decomposition of surface-bound N2O to surface-bound N2 and O on Rh(111) with 6.0 coadsorbed Cl atoms per nm², 1.01 nm² cell by rev-vdW-DF2 → N–O distance in the transition state, breaking bond 1.57 angstrom, absolute value of the transition-state imaginary frequency, frozen slab 500 cm-1, net atomic Bader charges summed over the adsorbate in the transition state -0.67 e, ΔE_ZPE‡ for the forward reaction -0.08 eV